Calculated properties

| formula | symmetry | system | theory | remark | magnetic moment [μB/atom] |
|---|---|---|---|---|---|
| Li2VCrO4 | C2/m | - | hybrid DFT (HSE06) | - | 0.00 |
| KAgCoO2 | P-1 | - | PBE+U | - | 0.10 |
| Fe2RhCo | Fm-3m | - | DFT (PBEsol) | - | 2.14 |
| KNaNiF4 | I4mm | - | PW91 | - | 0.00 |
| VPBr | - | sheet, +1% biaxial strain in its plane | DFT (PBEsol) | doubtful | 0.09 |
| RuWO5 | I4mm | - | DFT (r2SCAN) | - | 0.22 |
| KCuVN2 | P-4m2 | (001)-plane biaxial strain: -1.5%, cell clamped out of plane | DFT (LDA) | doubtful | 0.02 |
| Sr5V2CrO10 | Cm | - | PBE+U | - | 0.00 |